α-cristobalite SiO2(101) with 4.9 single silanols per nm², Cl atom (bonded to Si; accepting an H bond from O; one of 2 alike) of intact adsorbed SiCl2, coverage 0.61 per nm² / r2SCAN+rVV10 (remark: at best metastable, as a reacted form is lower) / Cl–Si bond length 2.17 Å / H-bond distance as acceptor, measured to the H on the donor O 2.23 Å / height above the topmost non-hydrogen atom of the adsorbate-free surface 2.1 Å